Calculated properties

## MgAlGaGeN₄ [Ima2]
mTASK results
E_onset (α = 10 μm⁻¹): 4.766 eV
reflectivity at 589 nm: 12.99 %
optical constant n at 589 nm: 2.127
k at 589 nm: 0.025
optical constant n at 193 nm: 2.462
k at 193 nm: 0.388

## KAlSe₂ [C2/c]
DFT-HSE06 results
E_onset (α = 10 μm⁻¹): 4.810 eV
reflectivity at 589 nm: 11.65 %
optical constant n at 589 nm: 2.037
k at 589 nm: 0.000
optical constant n at 193 nm: 2.538
k at 193 nm: 1.172

## Mg₃SnSTe₃ [Cm]
MN15 results
E_onset (α = 10 μm⁻¹): 3.358 eV
reflectivity at 589 nm: 26.08 %
optical constant n at 589 nm: 3.087
k at 589 nm: 0.000
optical constant n at 193 nm: 2.089
k at 193 nm: 2.523

## SnPbGe4Si10 [Amm2]
B3LYP results
E_onset (α = 10 μm⁻¹): 2.925 eV
reflectivity at 589 nm: 33.75 %
optical constant n at 589 nm: 3.773
k at 589 nm: 0.019
optical constant n at 193 nm: 1.442
k at 193 nm: 3.353

## SrGa₂S₄ [I422]
DFT-PBEsol results
E_onset (α = 10 μm⁻¹): 3.481 eV
reflectivity at 589 nm: 20.79 %
optical constant n at 589 nm: 2.676
k at 589 nm: 0.000
optical constant n at 193 nm: 2.315
k at 193 nm: 2.274

## ordered Ag₂Si₀.₅Ge₀.₅S₃ [Cm]
DFT-PBEsol results
E_onset (α = 10 μm⁻¹): 1.730 eV
reflectivity at 589 nm: 26.11 %
optical constant n at 589 nm: 2.952
k at 589 nm: 0.602
optical constant n at 193 nm: 2.124
k at 193 nm: 1.651

## ordered Sn₀.₂₅Si₀.₇₅ [P1]
SCAN0 results
E_onset (α = 10 μm⁻¹): 2.541 eV
reflectivity at 589 nm: 43.77 %
optical constant n at 589 nm: 4.910
k at 589 nm: 0.008
optical constant n at 193 nm: 1.222
k at 193 nm: 3.205

## tetragonal SiS₂
DFT-PBEsol results
E_onset (α = 10 μm⁻¹): 3.760 eV
reflectivity at 589 nm: 20.95 %
optical constant n at 589 nm: 2.688
k at 589 nm: 0.000
optical constant n at 193 nm: 2.347
k at 193 nm: 2.096

## orthorhombic CaZrO₃
DD-r²SCANH results
E_onset (α = 10 μm⁻¹): 6.772 eV
reflectivity at 589 nm: 10.30 %
optical constant n at 589 nm: 1.946
k at 589 nm: 0.000
optical constant n at 193 nm: 2.483
k at 193 nm: 0.002
measured: refractive index = 2.05 (orthorhombic perovskite, at 589 nm, least principal value)

## Pb2MoO5 [I4mm]
DFT-r2SCAN results
E_onset (α = 10 μm⁻¹): 2.724 eV
reflectivity at 589 nm: 18.55 %
optical constant n at 589 nm: 2.513
k at 589 nm: 0.000
optical constant n at 193 nm: 2.150
k at 193 nm: 1.047
measured: Pb2MoO5 (C2/m): refractive index = 2.226 (mean index)

## RuOs₂P₁₂ [P1̄]
B3LYP results
E_onset (α = 10 μm⁻¹): 3.002 eV
reflectivity at 589 nm: 34.43 %
optical constant n at 589 nm: 3.840
k at 589 nm: 0.000
optical constant n at 193 nm: 2.973
k at 193 nm: 3.119

## TlCrBF₆ [P1]
DFT-HSE06 results
remark: doubtful: the result may have an error that comes from the set-up or the analysis
E_onset (α = 10 μm⁻¹): 6.457 eV